Task: estimate the RPBE//PBE0-D3(BJ) result for the gas-phase reaction Ru(acac)2(CO)2 → Ru(acac)2(CO) + CO (acac: acetylacetonate) (remark: the same calculation in ωB97M-V missed its lab check).
Answer: reaction enthalpy at 298 K 154.3 kJ/mol

Task: estimate the r2SCAN+rVV10//PBE0-D3(BJ) result for the gas-phase reaction Al(N(CH3)2)(CH3)2 → Al(CH3) + N(CH3)3 (remark: not checked against measurements).
Answer: reaction enthalpy at 298 K 279.1 kJ/mol

Q: What does CCSD(T)//PBE0-D3(BJ) give for the gas-phase reaction InH2(OEt) → InH2(OH) + C2H4 (remark: not checked against measurements)?
A: The reaction enthalpy at 298 K is 47.6 kJ/mol.

Task: estimate the r2SCAN-D4//PBE0-D3(BJ) result for the gas-phase reaction PbH4 → PbH2 + H2 (remark: not checked against measurements).
Answer: reaction enthalpy at 298 K -15.2 kJ/mol

Q: What does CCSD(T)//ωB97X-D3(BJ) give for the gas-phase ligand exchange GaF3 + SiH3N(CH3)2 → Ga(N(CH3)2)F2 + SiH3F (remark: not checked against measurements)?
A: The enthalpy of reaction at 298 K is -64.4 kJ/mol.

Task: estimate the PBE0-D3(BJ) result for the gas-phase reaction Sb(SiMe3)3 + NH3 → Sb(SiMe3)2(NH2) + SiHMe3 (remark: not checked against measurements).
Answer: reaction enthalpy at 298 K 91.0 kJ/mol and reaction entropy ΔSr (298 K, 1 bar) 44 J/(mol K)

Task: estimate the rev-vdW-DF2//PBE0-D3(BJ) result for the gas-phase reaction BCl3 → BCl2 + Cl (remark: not checked against measurements).
Answer: reaction enthalpy at 298 K 487.1 kJ/mol

Task: estimate the ωB97M-V//ωB97X-D3(BJ) result for the gas-phase reaction HfI4 + Si(NH2)(OSiH3)3 → Hf(NH2)I3 + SiI(OSiH3)3 (second reactant: a molecular model of an amino group on oxide; surface modeled: silicon oxynitride) (remark: not checked against measurements; the pair has a much lower bound form, so the molecule may stay on the site instead).
Answer: enthalpy of reaction at 298 K 46.3 kJ/mol, Gibbs free energy change for the reaction at 100 °C and 1 bar 30.9 kJ/mol, Gibbs free energy change for the reaction at 200 °C and 1 bar 26.6 kJ/mol, Gibbs free energy change for the reaction at 300 °C and 1 bar 22.2 kJ/mol and Gibbs free energy change for the reaction at 400 °C and 1 bar 17.7 kJ/mol

Q: What does PW6B95-D3(BJ)//ωB97X-D3(BJ) give for the gas-phase addition WOCl4 + SiH4 → W(SiH3)(OH)Cl4 (remark: not checked against measurements; a species has a lower, rearranged form)?
A: The enthalpy of reaction at 298 K is 58.5 kJ/mol.

Task: estimate the PBE0-D3(BJ) result for the gas-phase reaction NbI5 + H2O → NbI4(OH) + HI (remark: not checked against measurements).
Answer: reaction enthalpy at 298 K 8.3 kJ/mol and reaction entropy ΔSr (298 K, 1 bar) 14 J/(mol K)

Q: What does CCSD(T)//PBE0-D3(BJ) give for the gas-phase reaction AlH2(EtCp) → AlH(EtCp) + H (remark: not checked against measurements)?
A: The reaction enthalpy at 298 K is 336.0 kJ/mol.

Q: What does rev-vdW-DF2//PBE0-D3(BJ) give for the gas-phase reaction SiCl3I → SiCl3 + I?
A: The reaction enthalpy at 298 K is 281.4 kJ/mol.

Q: What does PW6B95-D3(BJ)//ωB97X-D3(BJ) give for the gas-phase ligand exchange BCl3 + SiH3N(CH3)2 → BCl2N(CH3)2 + SiH3Cl (remark: not checked against measurements)?
A: The enthalpy of reaction at 298 K is -108.9 kJ/mol.

Task: estimate the ωB97M-V//ωB97X-D3(BJ) result for the gas-phase oxygen transfer Ru(dmbd)(CO)2 + N2O → RuO(dmbd)(CO)2 + N2 (dmbd: 2,3-dimethylbutadiene) (remark: this method missed its lab check on transition metals' reaction enthalpies).
Answer: enthalpy of reaction at 298 K -92.1 kJ/mol, Gibbs free energy change for the reaction at 100 °C and 1 bar -93.9 kJ/mol, Gibbs free energy change for the reaction at 200 °C and 1 bar -94.4 kJ/mol, Gibbs free energy change for the reaction at 300 °C and 1 bar -95.0 kJ/mol and Gibbs free energy change for the reaction at 400 °C and 1 bar -95.6 kJ/mol

Q: What does CCSD(T)//PBE0-D3(BJ) give for the gas-phase reaction Sr(OtBu)2 → Sr(OH)(OtBu) + Me2C=CH2 (remark: not checked against measurements)?
A: The reaction enthalpy at 298 K is 65.3 kJ/mol.

Q: What does CCSD(T)//PBE0-D3(BJ) give for the gas-phase reaction Zr(OEt)4 + H2S → Zr(OEt)3(SH) + EtOH (remark: not checked against measurements)?
A: The reaction enthalpy at 298 K is 38.1 kJ/mol.

Task: estimate the ωB97M-V//PBE0-D3(BJ) result for the gas-phase reaction TiCl3(NEtMe) → TiHCl3 + MeN=CHMe (remark: not checked against measurements).
Answer: reaction enthalpy at 298 K 208.3 kJ/mol, reaction free energy at 298 K and 1 bar 159 kJ/mol, reaction free energy at 500 K and 1 bar 123 kJ/mol and reaction free energy at 700 K and 1 bar 86 kJ/mol

Q: What does PBE0-D3(BJ)//ωB97X-D3(BJ) give for the gas-phase reaction MoOCl4 + B(OH)(OSiH3)2 → Mo(OB(OSiH3)2)(OH)Cl4 (second reactant: a molecular model of boron's hydroxyl; surface modeled: silica) (remark: not checked against measurements)?
A: The enthalpy of reaction at 298 K is 57.0 kJ/mol.

Q: What does CCSD(T)//PBE0-D3(BJ) give for the gas-phase reaction BHF2 → BF2 + H (remark: not checked against measurements)?
A: The reaction enthalpy at 298 K is 455.2 kJ/mol.

Q: What does CCSD(T)//PBE0-D3(BJ) give for the gas-phase reaction WEt6 → WHEt5 + C2H4 (remark: not checked against measurements)?
A: The reaction enthalpy at 298 K is 65.5 kJ/mol.

Q: What does r2SCAN-D4//PBE0-D3(BJ) give for the gas-phase reaction WOF2 → WOF + F?
A: The reaction enthalpy at 298 K is 587.0 kJ/mol.

Task: estimate the ωB97M(2)//PBE0-D3(BJ) result for the gas-phase reaction SiH3Me → SiH2 + CH4.
Answer: reaction enthalpy at 298 K 222.6 kJ/mol

Q: What does PW6B95-D3(BJ)//ωB97X-D3(BJ) give for the gas-phase silylation Cu(hfac)(vtms) + SiH4 → Cu(SiH3)(vtms) + Hhfac (Hhfac: hexafluoroacetylacetone (enol), hfac: hexafluoroacetylacetonate, vtms: vinyltrimethylsilane, SiC5H12) (remark: not checked against measurements)?
A: The enthalpy of reaction at 298 K is 140.6 kJ/mol.

Task: estimate the r2SCAN-D4//PBE0-D3(BJ) result for the gas-phase reaction Al(CH3)Cl2 → AlCl + CH3Cl (remark: not checked against measurements).
Answer: reaction enthalpy at 298 K 315.1 kJ/mol

Task: estimate the r2SCAN-D4//PBE0-D3(BJ) result for the gas-phase reaction In(NEtMe)3 + NH3 → In(NH2)(NEtMe)2 + HNEtMe (remark: not checked against measurements).
Answer: reaction enthalpy at 298 K -0.3 kJ/mol

Q: What does PBE0-D3(BJ) give for the gas-phase reaction Sr(NEtMe)2 → Sr(NHMe)(NEtMe) + C2H4 (remark: not checked against measurements)?
A: The reaction enthalpy at 298 K is 103.1 kJ/mol and the reaction entropy ΔSr (298 K, 1 bar) is 176 J/(mol K).

Task: estimate the optB88-vdW//PBE0-D3(BJ) result for the gas-phase reaction (CH3)2NNH2 → N(CH3)2 + NH2 (remark: not checked against measurements).
Answer: reaction enthalpy at 298 K 250.6 kJ/mol

Task: estimate the PBE0-D3(BJ) result for the gas-phase reaction Zr(MeCp)2Me(OMe) + NH3 → Zr(MeCp)2Me(NH2) + MeOH (remark: not checked against measurements).
Answer: reaction enthalpy at 298 K 65.2 kJ/mol and reaction entropy ΔSr (298 K, 1 bar) 7 J/(mol K)

Q: What does ωB97M-V//ωB97X-D3(BJ) give for the gas-phase reaction MoOF4 + SiH3OH → Mo(OSiH3)(OH)F4 (second reactant: a molecular model of a lone silanol, in its smallest model; surface modeled: silica) (remark: not checked against measurements)?
A: The enthalpy of reaction at 298 K is 21.0 kJ/mol, the Gibbs free energy change for the reaction at 100 °C and 1 bar is 81.7 kJ/mol, the Gibbs free energy change for the reaction at 200 °C and 1 bar is 98.3 kJ/mol, the Gibbs free energy change for the reaction at 300 °C and 1 bar is 114.8 kJ/mol and the Gibbs free energy change for the reaction at 400 °C and 1 bar is 131.0 kJ/mol.

Task: estimate the PBE0-D3(BJ)//ωB97X-D3(BJ) result for the homogeneous gas-phase protolytic reaction between SiH2I2 and CH3OH producing SiH2IOCH3 and HI.
Answer: enthalpy of reaction at 298 K -17.8 kJ/mol

Q: What does PBE0-D3(BJ)//ωB97X-D3(BJ) give for the homogeneous gas-phase protolytic reaction between Zn(C2H5)2 and HI producing Zn(C2H5)I and C2H6?
A: The enthalpy of reaction at 298 K is -191.3 kJ/mol.

Task: estimate the ωB97M(2)//PBE0-D3(BJ) result for the gas-phase reaction P(NiPr2)3 → P(NHiPr)(NiPr2)2 + propene (remark: not checked against measurements).
Answer: reaction enthalpy at 298 K 40.1 kJ/mol